Calculated properties

Task: estimate the r2SCAN on HSE06 geometries result for a fluorine–fluorine defect pair (F_i–F_C) in 4H-CSi [P6_3mc, No. 186] (4H polytype, charge +1, spin 1/2, on the quasi-cubic site of C, about C1 symmetry, nucleus: Si with 1 F at 1.82 Å and 3 C at 1.83 to 1.86 Å, with the most spin) (remark: probably depends on the cell's size; the isotropic part lacks core polarization).
Answer: ²⁹Si isotropic hf coupling (Axx + Ayy + Azz)/3 -58.6 MHz and anisotropic ²⁹Si hyperfine constant b (A∥ = a + 2b) -17.8 MHz

Q: What does r2SCAN on HSE06 geometries give for an oxygen–fluorine defect pair (O_i–F_i) in Si (charge 0, spin 1/2, about Cs symmetry, nucleus: Si with 4 Si at 2.31 to 2.36 Å, 2.31 Å from the atom with the most spin, mean of 2 alike) (remark: this charge is never the stable one; the isotropic part lacks core polarization)?
A: The ²⁹Si isotropic hf coupling (Axx + Ayy + Azz)/3 is -39.8 MHz and the anisotropic ²⁹Si hyperfine constant b (A∥ = a + 2b) is -0.31 MHz.

Q: What does DFT-HSE06 give for Zn on Si's site in β-Si3N4 [P63/m] (charge -1, spin 1/2, about Cs symmetry, nucleus: Si with 4 N at 1.65 to 1.77 Å, 3.5 Å from the atom with the most spin, mean of 2 alike) (remark: the isotropic part lacks core polarization)?
A: The ²⁹Si isotropic hf coupling (Axx + Ayy + Azz)/3 is 3.73 MHz and the anisotropic ²⁹Si hyperfine constant b (A∥ = a + 2b) is -0.39 MHz.

Task: estimate the DFT-HSE06 result for an oxygen–oxygen defect pair (O_i–O_i) in α-quartz O2Si (charge -1, spin 1/2, about C1 symmetry, nucleus: Si with 5 O at 1.63 to 2.03 Å, 2.03 Å from the atom with the most spin) (remark: the isotropic part lacks core polarization).
Answer: ²⁹Si isotropic hf coupling (Axx + Ayy + Azz)/3 4.67 MHz and anisotropic ²⁹Si hyperfine constant b (A∥ = a + 2b) -0.88 MHz